Computed values

## PdAgSn6 in R-3
LDA results
near-Fermi-level density of states (DOS, window half-width ≈ 0.2 eV): 0.451 states/eV per atom

## MoTi$_{2}$V$_{3}$ in R$\bar{3}$m
HSE06 results
near-Fermi-level density of states (DOS, window half-width ≈ 0.2 eV): 1.002 states/eV per atom
polycrystalline shear modulus in the Voigt-Reuss-Hill approximation: 47.55 GPa
E$_{VRH}$: 131.3 GPa
C$_{11}$: 236.6 GPa
C$_{12}$: 159.8 GPa
C$_{13}$: 134.0 GPa

## TiZr2C2 in Immm, +3% biaxial strain in the (001) plane
MS1 results
near-Fermi-level density of states (DOS, window half-width ≈ 0.2 eV): 0.521 states/eV per atom

## Ga$_{3}$Rh$_{4}$Zr in R$\bar{3}$m, -1% biaxial strain in the (0001) plane
r²SCAN results
near-Fermi-level density of states (DOS, window half-width ≈ 0.2 eV): 0.512 states/eV per atom
E$_{strained}$ − E$_{unstrained}$: 2.817 meV atom⁻¹
direction-averaged in-plane stress σ$_{ip}$ (positive for tension): -3.020 GPa

## CGeSi$_{4}$Sn$_{2}$ in Pm
r²SCAN results
near-Fermi-level density of states (DOS, window half-width ≈ 0.2 eV): 0.082 states/eV per atom

## CoFe$_{5}$MnPt in Amm2
PBEsol+SOC results
near-Fermi-level density of states (DOS, window half-width ≈ 0.2 eV): 0.813 states/eV per atom
highest spin moment of any atom: 2.842 Bohr magnetons
maximum absolute site-resolved orbital moment m$_{orb}$: 0.079 Bohr magnetons

## α-Ta2C in P-3m1, +1.12% shear strain between [1-100] and [0001]
PBEsol results
remark: doubtful: the k-mesh, or the interpolation on it, may be too coarse
near-Fermi-level density of states (DOS, window half-width ≈ 0.2 eV): 0.244 states/eV per atom

## Ba$_{2}$Pd$_{3}$ in R$\bar{3}$m
OFR2 results
near-Fermi-level density of states (DOS, window half-width ≈ 0.2 eV): 0.152 states/eV per atom

## CrCuGa$_{2}$Ir$_{2}$Ti$_{2}$ in P$\bar{4}$m2
r²SCAN results
near-Fermi-level density of states (DOS, window half-width ≈ 0.2 eV): 0.421 states/eV per atom
spin polarisation in the vicinity of the Fermi level: -26.22 %
highest spin moment of any atom: 2.033 Bohr magnetons

## Al$_{2}$CIn in P6$_{3}$/mmc, at 4 GPa
optB88-vdW results
near-Fermi-level density of states (DOS, window half-width ≈ 0.2 eV): 0.134 states/eV per atom

## AlMn in P4/mmm, -2.25% uniaxial strain along [001], other dimensions held
MS-PBEl results
near-Fermi-level density of states (DOS, window half-width ≈ 0.2 eV): 0.477 states/eV per atom
average v$_{F}$: 5.107 10⁵ m/s
spin polarisation in the vicinity of the Fermi level: -40.17 %
highest spin moment of any atom: 2.515 Bohr magnetons
E$_{strained}$ − E$_{unstrained}$: 4.950 meV atom⁻¹
σ (uniaxial, tension positive): -4.314 GPa
experiment: unstrained AlMn (τ, P4/mmm): ordered moment = 1.94 μB (for Mn)

## Ir2VAl in Fm-3m
PBEsol results
near-Fermi-level density of states (DOS, window half-width ≈ 0.2 eV): 1.167 states/eV per atom
average v$_{F}$: 1.787 10⁵ m/s
spin polarisation in the vicinity of the Fermi level: 72.85 %
highest spin moment of any atom: 1.204 Bohr magnetons

## AlBPSb in Pm
SCAN results
remark: doubtful: the k-mesh, or the interpolation on it, may be too coarse
near-Fermi-level density of states (DOS, window half-width ≈ 0.2 eV): 0.092 states/eV per atom

## Hg$_{2}$STe$_{3}$Zn$_{2}$ in Pmmm
PBEsol results
near-Fermi-level density of states (DOS, window half-width ≈ 0.2 eV): 0.341 states/eV per atom

## Ba2LaCoO6 in Fm-3m
GAM results
near-Fermi-level density of states (DOS, window half-width ≈ 0.2 eV): 0.642 states/eV per atom
spin polarisation in the vicinity of the Fermi level: -98.72 %
highest spin moment of any atom: 1.589 Bohr magnetons

## Ag$_{2}$Au$_{2}$Ga in Cmcm
r²SCAN results
near-Fermi-level density of states (DOS, window half-width ≈ 0.2 eV): 0.261 states/eV per atom
ΔE (vs. C2/c phase): 7.44 meV atom⁻¹